Ba2NiSbO6 (space group Fm-3m, No. 225); r²SCAN; density of states within about 0.4 eV of the Fermi energy 0.190 states/eV per atom
D022 Pd3In, Ti incorporated on the In sublattice, 1 in 8; r2SCAN+SOC; density of states within about 0.4 eV of the Fermi energy 0.468 states/eV per atom
Sc3NiIn2 (space group P4/mmm, No. 123); WC; density of states within about 0.4 eV of the Fermi energy 0.758 states/eV per atom
ZrTi3V6Ir2 (space group R3m, No. 160); GGA-PBEsol; density of states within about 0.4 eV of the Fermi energy 0.794 states/eV per atom; Voigt–Reuss–Hill shear modulus 77.78 GPa; Young's modulus (Voigt–Reuss–Hill average) 206.3 GPa; highest Γ-point phonon frequency of the simulation cell 393.6 cm^-1; formation energy referenced to the R-3m phases of Zr2V3Ir and Ti2V3Ir 6.489 meV per atom; ν (Hill average) 0.327
Ca2Au3InGa4 (space group P-4m2, No. 115), Cd incorporated on the Ga sublattice (site 1 of 3), 5% Cd; r²SCAN; density of states within about 0.4 eV of the Fermi energy 0.407 states/eV per atom
ZrTaAlC (space group P6_3mc, No. 186); LDA; density of states within about 0.4 eV of the Fermi energy 0.331 states/eV per atom
Si11C (space group P-4m2, No. 115), neutral C interstitial, 48-atom cell; vdW-DF3-opt2; density of states within about 0.4 eV of the Fermi energy 0.127 states/eV per atom
SrGa6 (space group P4/mmm); MS-B86bl; density of states within about 0.4 eV of the Fermi energy 0.302 states/eV per atom
Mg3Ni4P4 (space group C2/m, No. 12), neutral Mg vacancy (6-fold site), 33-atom cell; r²SCAN; density of states within about 0.4 eV of the Fermi energy 0.407 states/eV per atom
Ag3SbTe4 (space group C2/m), Po substituting for Te (next to 4 Ag and 2 Sb), 1 in 12; GGA-PBEsol; density of states within about 0.4 eV of the Fermi energy 0.430 states/eV per atom
Y6RuIn2 (space group P31m, No. 157), Cd incorporated on the In sublattice, 1 in 6; HISS (remark: doubtful: this method may have relaxed the cell to another structure than the given one); density of states within about 0.4 eV of the Fermi energy 0.781 states/eV per atom
α-stannous oxide, Cd incorporated on the Sn sublattice, 1 in 16; HSE; density of states within about 0.4 eV of the Fermi energy 0.016 states/eV per atom